r2SCAN+D3(BJ) predicts that an Ag-for-Ru substitution (Ag_Ru) in Al₂Ru (space group I4/mmm, #139) (1 in 16) has a substitution energy of 2.86 eV.
PBEsol gives Pd substituting for Pt in PtTe5 (space group Cmmm) (1 in 6) (remark: doubtful) a substitution energy of -0.04 eV.
r2SCAN+SOC gives a Zr-for-Nb substitution (Zr_Nb) (7-fold site) in Nb₃B₄ (space group C2/m, #12) (1 in 15) (remark: doubtful: it includes the strain energy of another functional's geometry) a substitution energy of 0.00 eV.
TM gives a Nb-for-Te substitution (Nb_Te) (site 2 of 2) in weberite-type Ag₂Te₂O₇ (1 in 8) (remark: doubtful: it includes the strain energy of another functional's geometry) a substitution energy of -5.89 eV.
LDA predicts that a Ga-for-Al substitution (Ga_Al) in Al₂CuZr (space group P4/mmm, #123) (1 in 16) (remark: doubtful: it includes the strain energy of another functional's geometry) has a substitution energy of -0.10 eV.
HSE06 predicts that a Se-for-O substitution (Se_O) in AgRbO₂ (space group C2/c, #15) (1 in 16) has a substitution energy of 0.80 eV.
rMS-RPBEl gives a Cl-for-Se substitution (Cl_Se) (next to 3 Mg and 3 Sc) in ScMgSe₂ (space group P-3m1, #164) (1 in 18) a substitution energy of 1.22 eV.
HSE06 predicts that F substituting for O (next to 2 Sn and 2 Zn) in Zn4HfSnO8 (space group P2/m) (1 in 16) has a substitution energy of 0.91 eV.
MS-PBEl predicts that a Zr-for-Sc substitution (Zr_Sc) (next to 2 As and 3 S) in Sc₈As₄S₃ (space group C2/m, #12) (1 in 16) (remark: doubtful: it includes the strain energy of another functional's geometry) has a substitution energy of 0.72 eV.
optB86b-vdW gives a Cd-for-In substitution (Cd_In) (site 2 of 2) in In₃PtMg₁₂ (space group P4/mmm, #123) (1 in 6) (remark: doubtful: it includes the strain energy of another functional's geometry) a substitution energy of 0.08 eV.
BEEF-vdW predicts that Bi substituting for Y (next to 1 C, 2 P and 3 S) in Y8CP3S4 (space group R-3m) (1 in 16) (remark: doubtful: it includes the strain energy of another functional's geometry) has a substitution energy of 3.94 eV.
r²SCAN gives a Bi-for-Li substitution (Bi_Li) in trigonal LN (1 in 8) (remark: doubtful) a substitution energy of 5.99 eV.
r²SCAN predicts that a Cd-for-Mg substitution (Cd_Mg) (next to 12 Cu and 4 Mg) in Cu₈Mg₃Sr (space group P3m1, #156) (1 in 9) has a substitution energy of 0.29 eV.
HSE06 gives a Si-for-Al substitution (Si_Al) in AlPtNb₆ (space group Pm-3, #200) (1 in 4) a substitution energy of -0.74 eV.
HSE06 gives Sb substituting for P (4-fold site) in Na3Ca3AlP4 (space group P63mc) (1 in 16) (remark: doubtful: it includes the strain energy of another functional's geometry) a substitution energy of 0.44 eV.
SCAN+rVV10 predicts that an I-for-Te substitution (I_Te) in 1T-hafnium ditelluride (1 in 18) has a substitution energy of -0.33 eV.
PBEsol predicts that a Te-for-S substitution (Te_S) in B1 yttrium monosulfide (1 in 16) has a substitution energy of 2.18 eV.
r2SCAN+SOC predicts that Ca substituting for Y (next to 3 As and 3 Bi) in Y6As2SbBi3 (space group P-1) (1 in 18) (remark: doubtful: it includes the strain energy of another functional's geometry) has a substitution energy of 0.55 eV.
PBEsol gives a Fe-for-Pt substitution (Fe_Pt) in PtIrLa₃ (space group C2/m, #12) (1 in 6) a substitution energy of 2.79 eV.
r²SCAN predicts that a Zn-for-Pt substitution (Zn_Pt) in PtRhSi (space group F-43m, #216) (1 in 8) has a substitution energy of 1.03 eV.
HSE06 gives a Hf-for-In substitution (Hf_In) in thortveitite-type indium disilicate (1 in 6) (remark: doubtful: it includes the strain energy of another functional's geometry) a substitution energy of -3.58 eV.
PBEsol predicts that a C-for-N substitution (C_N) (next to 4 Hf and 2 Zr) in ZrHf₃N₂ (space group C2/m, #12) (1 in 12) has a substitution energy of 1.97 eV.
PET-OMAD-S (machine-learned potential) gives a vanadium-for-Ru substitution in CsCl-type ruthenium monosilicide (space group Pm-3m, #221) (1 in 16) a substitution energy of 1.06 eV.
MACE-MPA-0 (machine-learned potential) predicts that Be substituting for Sn in ilmenite CdSnO3 (space group R-3) (1 in 8) has a substitution energy of 2.17 eV.